When the reaction SiF2I2* → SiFI2* + F* on Mo/Si-terminated tetragonal MoSi2(110) is calculated with harmonic transition-state theory on RPBE//rev-vdW-DF2 (remark: the barrier may be too low, as DFT didn't follow the whole path), the 200 °C forward rate constant, log10(k/s⁻¹) is 5.0, the 300 °C forward rate constant, log10(k/s⁻¹) is 6.4, the 400 °C forward rate constant, log10(k/s⁻¹) is 7.3, the 300 °C reverse rate constant per site at unit coverages, log10(k/s⁻¹) is 2.6 and the log10 of the reactive sticking probability at 300 °C is -4.5.

When substitutional Sn on the Ga site adjacent to substitutional W on the In site (SnGa–WIn) in IGZO [P2/m] (with an ordered cation distribution, In sublattice site surrounded by 6 O at 2.19 Å on average, net spin moment 1 μB when the charge is +3 and 2 μB when it is +2) is calculated with HISS + one-dimensional multiphonon theory with HSE06 coupling (remark: the same atoms are lower as another defect; the pair isn't bound at some charges; from an extrapolated curve; other routes probably dominate; such values missed their lab check badly, and real capture can be far faster), the σn (direct multiphonon, 300 K, q = +3) is 1.3e-15 cm².

We ran r2SCAN molecular dynamics on the recoil ejection of GeH from the surface of Ge(100)-(2×1), with one H on each dimer atom (kick along the outward normal to the group GeH as a whole, which has 3 Ge-Ge bonds to the surface and whose Ge lies 1.45 Å below the highest atom, 1.28 nm² cell at 0 K) (remark: this method missed its lab check on differences between elements' cohesive energies; a weaker kick sends it skimming sideways, and might free it in the end) and found that its Eth for recoil ejection is 7.81 eV and its recoil threshold in units of the frozen-atom removal energy is 1.34.

We ran HSE06 on r2SCAN geometries on an In atom (bonded to 5 O; 2.46 Å from the defect) at interstitial H (charge +1; as a hydroxyl; nearest metals Zn at 2.2 Å, In at 2.5 Å, Zn at 2.5 Å, In at 2.5 Å and In at 2.6 Å) in amorphous In-Ga-Zn-O (In:Ga:Zn = 5:1:6) (remark: such values missed their lab check, which had only other elements; a learned potential made the glass) and found that its indium-115 quadrupolar coupling C_Q is -166 MHz.

We ran PBEsol at r2SCAN's lattice on antisite As on the Ga sublattice adjacent to substitutional B on the Ga site (AsGa–BGa) in ZB gallium(III) arsenide (Cs geometry, charge q = +2) and found that its average B–As bond length (4 bonds of the defect B, 64-site supercell, single k-point) is 2.165 Å.

When adsorbed RuF₅ on the mixed Ru/Si-terminated (110) surface of CsCl-type RuSi with a precoverage of 6.2 Cl atoms per nm² (surface cell area 0.97 nm²) is calculated with r2SCAN+rVV10//rev-vdW-DF2 (remark: the search may have missed a lower arrangement of the layer; a rough estimate, and no saddle), the penetration energy of the molecule through the preadsorbed layer vs. gas phase is 0.40 eV.

When the band of the antisymmetric Si-N stretch of NH2 bonded to two Si (one mode per cell) at the reacting site after the step N-H* + MoF6 → N-MoF5* + HF on β-Si₃N₄(0001) surface terminated with 6.0 NH₂ and 6.0 NH per nm² (cell area 1.5 nm²) is calculated with r2SCAN+rVV10 (remark: not checked against measurements; other bonds also changed, which the equation doesn't show; the product may have lower forms; less sure, as it couples to atoms that were held), the IR intensity per cell with the field normal to the surface is 3.1 km/mol.

We ran LAK on r2SCAN geometries on rutile GeO2 (P42/mnm) with F on 3.12% of the O sites (2.2×10²¹ cm⁻³) (periodic array of neutral dopants, at the undoped r2SCAN lattice, no spin-orbit coupling) (remark: the same calculation in HSE06 missed its lab check) and found that its c-axis electron conductivity mass of the pristine host under equivalent rigid-band n-type doping is 0.488 m_e and its m*_opt ⊥ c (undoped host, rigid bands, same n) is 0.592 m_e.

We ran a mean-field microkinetic model on RPBE//rev-vdW-DF2 (worse than guessing on published processes) on thermal ALD of Cu on Cu(111) from Cu(hfac)(vtms), then HI, then H2 (doses: 10 Pa for 2 s then 100 Pa for 10 s then 100 Pa for 10 s, with 5 s purges, hfac: hexafluoroacetylacetonate, vtms: vinyltrimethylsilane, SiC5H12) (remark: this model missed its lab check; a ligand's loss in the gas isn't simulated, so a lack of growth or a window may be false; the model has no sink for the precursor's carbon, so any that stays limits growth; no growth of Cu; that may be false, as this functional puts deposition too far uphill) and found that its net Cu GPC at 200 °C is -0.011 atoms/nm².

We ran B3LYP-D4/C-PCM on the first intermediate in the aqueous cleavage of the Si-N bond of Si(NH2)2(OH)-NHSiH3 (a cluster model of silicon nitride) by F⁻ (1 further explicit water, etchant at 1 mol/L, associative path; at this point: adduct) and found that its Si–N distance to the leaving group is 1.754 Å, its silicon–fluorine distance in the new bond is 1.795 Å and its angle between the newly formed bond and the leaving-group bond is 87 °.

We ran HSE06 on r2SCAN+rVV10 geometries on La-doped polar orthorhombic HfO₂ (Pca2₁) with La on 6.25% of cation sites and charge-compensating vacancies on 1.56% of O sites (polar-phase (111) in-plane lattice, ε∥ = 0%, this phase in its lowest-energy epitaxial orientation, single quasirandom Hf₃₀La₂O₆₃ supercell) (remark: not checked against measurements) and found that its ΔE relative to the polar Pca2_1 film is 0.0 meV per formula unit.

We ran GGA-PBEsol on the band of the rock of CH3 bonded to three Rh (2 modes per cell) at the reacting site after the step InMe3 → InMe2* + Me* on pristine Rh(111) (cell area 1.0 nm²) (remark: not checked against measurements; the product may have lower forms) and found that its IR intensity per cell with the field normal to the surface is 0.2 km/mol.

When rock salt AlN with As on 8.33% of the anion sites (fully relaxed Al₄₈N₄₄As₄ supercell) is calculated with DFT-LDA (remark: not checked against measurements), the lattice parameter a is 4.178 Å.

When one Au adatom at the triangular-microfaceted B step of the Ag(111) surface is calculated with transition-state theory on r2SCAN+rVV10 (remark: this method missed its lab check on barriers; only a scale, as the barrier is under 3 kT), the terrace diffusion hop rate per path at 25 °C is 7.4e+10 s⁻¹, the terrace diffusion hop rate per path at 100 °C is 1.3e+11 s⁻¹, the terrace diffusion hop rate per path at 250 °C is 2.4e+11 s⁻¹ and the terrace diffusion hop rate per path at 400 °C is 3.4e+11 s⁻¹.

We ran HSE06-D3(BJ)//r2SCAN+rVV10 on the reaction H* + H* → H2(g) (recombinative desorption) at neighbouring atoms of two dimers in one row (Si-H and Si-H) on H-covered Si0.25Ge0.75(001)-2×1, strained to the lattice of Si (−3.0%) (2.36 nm² supercell) (remark: not checked against measurements; one random arrangement of the alloy) and found that its energy of the separated products relative to the initial state is 2.40 eV, its energy of reaction to the adsorbed products, without desorption is 2.31 eV and its energy cost of releasing the product molecule from the surface into the gas phase is 0.09 eV.

We ran RPBE//rev-vdW-DF2 on the reaction CpH* → cyclo[CCH2CHCHCH]* + H* on Hf/N-terminated HfN(100) and found that its transition-state energy relative to the adsorbed reactant is 1.48 eV and its transition-state energy relative to the gas-phase reactant is 0.85 eV.